{"compound": "InGaZnO₄ (R3m) containing 1.4×10²¹ cm⁻³ of La_In defects (11.1% of In sites)", "system": "host crystal with unmixed Ga and Zn layers at its undoped r2SCAN lattice constants, regularly spaced neutral dopants, without spin-orbit effects", "method": "LAK on r2SCAN geometries", "remark": "not checked against measurements", "conduction band velocity renormalization v/v_undoped at the nominal Fermi level for one electron per dopant (corrected for Brillouin-zone folding)": 1.01, "Bloch character of the unfolded conduction band at the filling level for one electron per dopant atom [%]": 94, "projection of the conduction band onto La atoms at the Fermi energy for one electron per dopant atom [%]": 0.4, "projected weight of the undoped conduction band on the atom to be replaced, at the level one electron per dopant would reach [%]": 2.9}
{"compound": "tetragonal (P42/nmc) HfO2 with Sc on 3.12% of the cation sites and H on 1.56% of the anion sites", "system": "stress-free, one quasi-random Hf31ScO63H cell", "method": "HSE06 on r2SCAN+rVV10 geometries", "remark": "not checked against measurements", "theoretical energy gap (counting any defect levels) [eV]": 6.05}
{"compound": "O vacancy close to the interface between SiO₂ and 4H-SiC(11̄00)", "system": "at a depth of 2.0 Å in amorphous SiO₂ from interface 1, 2-fold coordinated by Si", "method": "hybrid DFT (HSE06)", "remark": "one site in one model; one charge is only metastable; a nearby site is lower; a lower state of another sort isn't counted; the carrier is trapped on other atoms nearby; this method missed its lab check", "defect level (-1/-2) above E_V of a-SiO₂ [eV]": 6.50, "energy from the -1/-2 transition level up to the amorphous SiO₂ CBM [eV]": 0.97}
{"compound": "hexagonal lanthanum(III) oxide", "system": "Zr-for-La substitution, charge 0, spin 1/2, about Cs symmetry, nucleus: La with 7 O at 2.32 to 2.79 Å, 3.72 Å from the atom with the most spin", "method": "DD-PBE0 on HSE06 geometries", "remark": "this charge is never the stable one", "net spin within the atom's Voronoi cell [electrons]": 0.008}
{"compound": "amorphous 2:1:2 indium-gallium-zinc oxide", "system": "O atom (bonded to 2 In and 1 Zn; 3.21 Å from the defect) at an O vacancy with one H 2.2 Å away (charge -1; as H on metal; the missing O was bonded to 3 In and 1 Ga; the metals nearest to the vacant site are Ga at 1.6 Å, In at 2.2 Å, In at 2.5 Å, In at 2.5 Å and Ga at 3.4 Å)", "method": "DFT (r2SCAN)", "remark": "not checked against measurements; a learned potential made the glass; it may ionize in a larger cell; metals trap two of the electrons, and in HSE06 such forms are almost never as stable as charge +1; without the cell's charged background, about 0.2 eV higher per unit of positive charge; with the core hole its sign may differ", "initial-state O 1s core-level shift (CLS) from the mean O binding energy in the defect-free film [eV]": -0.25, "initial-state O 1s core-level shift (CLS) from the same atom's binding energy in the pristine structure [eV]": 0.13}
{"compound": "clean (111) surface of Cu₂O", "system": "C atom (bonded to 2 O and C) of intact adsorbed acetic acid, adsorbate coverage of 0.81 per nm²", "method": "r2SCAN ΔSCF on r2SCAN+rVV10 geometries", "remark": "its lab check passed, but had no case like this; another termination may be more stable; the surface is metastable, as it has a lower form; includes a rearrangement of the slab; less sure, as electrons probably drifted into a level that the hole pulls down", "binding energy E_b of the carbon 1s level with respect to the vacuum level of the surface without adsorbates (calibrated to one measured line) [eV]": 293.40}
{"compound": "rock-salt MgO with 8 Cd for Mg in 16 formula units", "system": "one quasi-random cell, stress-free, space group P1, pseudocubic axes a ≤ b ≤ c, single domain at 0 K and fixed strain", "method": "DFT-PBEsol", "remark": "the same calculation in r2SCAN+rVV10 missed its lab check; the gap is narrow, which makes responses unsure; r2SCAN+rVV10 misses the rise in permittivity seen in real (Be,Mg)O films", "lowest principal static dielectric constant": 20.9, "intermediate principal static relative permittivity": 23.6, "static relative permittivity ε_r (maximum principal value)": 27.9}
{"compound": "the reactant complex of the gas-phase silylation ScBr3 + Si2Cl6 → Sc(SiCl3)Br2 + SiBrCl3", "system": "singlet", "method": "ωB97X-D3(BJ)", "scandium–bromine distance for the bond that the reaction cleaves [angstrom]": 2.44, "MBO of the Sc–Br bond that breaks in the reaction": 0.98, "interatomic distance for the Si–Si bond that undergoes cleavage [angstrom]": 2.34, "Mayer bond index of the scissile Si–Si bond": 0.89, "distance between the Sc and Si atoms that become bonded in the reaction [angstrom]": 3.75, "Mayer bond order of the new Sc–Si bond made by the reaction": 0.00}
{"compound": "gold (Au)", "space_group": "Fm3̄m, #225", "system": "vacancy-mediated migration of Na, substitutional on the Au site, paired with V_Au", "method": "PBEsol on r2SCAN geometries", "remark": "not checked against measurements", "migration barrier in all three dimensions [eV]": 0.62, "highest saddle-point energy for solute jumps, relative to the most stable solute–vacancy pair [eV]": 0.30, "solute–vacancy binding energy (positive = attractive) [eV]": 0.01}
{"compound": "α-cristobalite SiO2(101) with 4.9 single silanols per nm²", "system": "band of the bend of OH bonded to Si (mixed with the Si-O stretch of O bonded to B and Si; Si-O stretch of OH bonded to Si; 2 modes per cell) at the reacting site after the step O-H* + BCl3 → O-BCl2* + HCl, 1.6 nm² cell", "method": "r2SCAN+rVV10", "remark": "not checked against measurements; the product may have lower forms", "infrared intensity I_⊥ (per cell, field perpendicular to the surface plane) [km/mol]": 58}
{"compound": "amorphous 5:1:3 indium-gallium-zinc oxide", "system": "O atom (bonded to 2 In and 2 Zn; 2.40 Å from the defect) at interstitial H (charge -1; as H on metal; nearest metals Zn at 1.7 Å, In at 1.9 Å, Zn at 2.6 Å, In at 3.2 Å and In at 3.3 Å)", "method": "LAK on r2SCAN geometries", "remark": "such values missed their lab check; a learned potential made the glass; usually not the lowest form at this charge; includes a lasting rearrangement of the glass; the sign means little, as η is near 1", "¹⁷O QCC (C_Q) [MHz]": -3.51}
{"compound": "the aqueous cleavage of the Y-O bond of Y(OH)2(H2O)-OSi(OH)3 (a cluster model of a silicate of Y) by HCl", "system": "3 further explicit waters, etchant at 1 mol/L, its parts already together, a path on which the metal first binds the new group", "method": "ωB97M-V/C-PCM//B3LYP-D4", "remark": "this method missed its lab check; the metal has fewer neighbors than in many solids, so may react far more easily than its film; the metal may hold too few waters; ωB97M-V's barriers on metals are below measured ones; forms with a further bridge, which can be much lower, were left out", "ΔG‡ at 25 °C (maximum rise in G from the reactants or any prior minimum) [kJ mol⁻¹]": 36.7, "per-bond log10 TST rate (rate in s⁻¹) for 1 M preassociated etchant at T = 25 °C": 6.4}
{"compound": "GeSi₃", "space_group": "P4̄m2, #115", "system": "Mg-for-Si substitution, ordered alloy, Wyckoff position 2g with 2 Si and 2 Ge neighbors at an average distance of 2.38 Å", "method": "DFT (r2SCAN)", "remark": "this charge state isn't settled; may be far off, from a poor partition", "Q_Bader(Mg), q = 0 [e]": 1.50}
{"compound": "non-crystalline Ga-Zn oxide of metal composition Ga:Zn = 2:1", "system": "O atom (bonded to 2 Ga and 1 Zn; 2.59 Å from the defect) at an O vacancy with one H 2.5 Å away (charge -1; as H on metal; the missing O was bonded to 2 Ga and 2 Zn; the metals nearest to the vacant site are Zn at 1.6 Å, Ga at 2.1 Å, Ga at 2.2 Å, Zn at 2.4 Å and Ga at 3.6 Å)", "method": "DFT (r2SCAN)", "remark": "not checked against measurements; a learned potential made the glass; metals trap two of the electrons; without the cell's charged background, about 0.2 eV higher per unit of positive charge; with the core hole its sign may differ", "initial-state O 1s core-level shift (CLS) from the mean O binding energy in the defect-free film [eV]": 0.38, "initial-state O 1s core-level shift (CLS) from the same atom's binding energy in the pristine structure [eV]": 0.13}
{"compound": "rhombohedral lanthanum aluminum oxide", "system": "Cu interstitial defect", "method": "DFT (r2SCAN)", "remark": "the spin is unsure; a lower state may be missing", "no. of unpaired electrons for defect charge +3": 0.0, "no. of unpaired electrons for defect charge +2": 1, "no. of unpaired electrons for defect charge +1": 0.0, "no. of unpaired electrons for defect charge 0": 1, "local magnetic moment on the Cu atom in charge state +2, within its PAW sphere [μ_B]": 0.49, "local magnetic moment on the Cu atom in charge state 0, within its PAW sphere [μ_B]": 0.06}
{"compound": "non-crystalline Ga-Zn oxide of metal composition Ga:Zn = 1:2", "system": "O atom (of a hydroxyl; neighbours Ga at 2.04 Å (which has 5 O), Zn at 2.08 Å (4 O); H at 0.979 Å; 0.98 Å from the defect) at interstitial H (charge +1; as a hydroxyl; nearest metals Ga at 2.4 Å, Zn at 2.5 Å, Zn at 2.6 Å, Zn at 2.8 Å and Ga at 2.9 Å)", "method": "DFT (r2SCAN)", "remark": "not checked against measurements; a learned potential made the glass; includes a lasting rearrangement of the glass; without the cell's charged background, about 0.2 eV higher per unit of positive charge; with the core hole its sign may differ", "initial-state O 1s core-level shift (CLS) from the mean O binding energy in the defect-free film [eV]": 0.44, "initial-state O 1s core-level shift (CLS) from the same atom's binding energy in the pristine structure [eV]": 0.43}